Computed values

Compound; System; Method; Remark; Result
bare (10-10)-oriented AlN surface; ordered monolayer of the phosphonic acid C12H27O3P (R-PO(OH)2 → RPO3H* + H*, R = dodecyl, H* on a surface anion), Γ = 3.24 molecules nm⁻², 1/cell; optB88-vdW on rev-vdW-DF2 geometries; "not checked against measurements; protons moved, so the layer isn't quite the equation's product"; reaction energy per molecule relative to the uncoated surface and gas-phase molecules (negative = favorable) -7.97 eV
clean rutile TiO2(110) slab; ordered monolayer of the thiol C7H8S (R-SH → RS* + H*, R = benzyl, H* on a surface anion), Γ = 5.23 molecules nm⁻², 2/cell; rev-vdW-DF2; "not checked against measurements; sensitive to the slab's thickness; not every molecule is bonded to the surface; protons moved, so the layer isn't quite the equation's product"; "reaction energy per molecule relative to the uncoated surface and gas-phase molecules (negative = favorable) -0.95 eV; areal reaction energy ΔE/A (uncoated surface and gas as reference, ΔE < 0 favorable) -4.9 eV/nm²"